DFT results

* Ta$_2$LuYN$_4$ (space group P-3m1), 3 + 3 superlattice: r2SCAN mass density 11.94 g/cm³, mean NN distance 2.261 angstrom, unit-cell edge length a 3.156 angstrom, c 32.98 angstrom, mean nearest-neighbour (NN) distance of lutetium for a coordination number of 6 2.300 angstrom, mean nearest-neighbour (NN) distance of yttrium for a coordination number of 6 2.347 angstrom